First-principles data

bare Mo(110), band of the rock of CH3 bonded to Mo and Si (mixed with the rock of CH3 bonded to Si; the higher in wavenumber of 2 such; one mode per cell) at the reacting site before the step F* + SiMe3* → SiMe3F (earlier: SiMe3F dissociates at its bond to F), 1.1 nm² cell
functional: r2SCAN+rVV10
remark: such values missed their lab check in r2SCAN+rVV10
harmonic wavenumber: 845 cm-1
harmonic wavenumber with D in place of H: 684 cm-1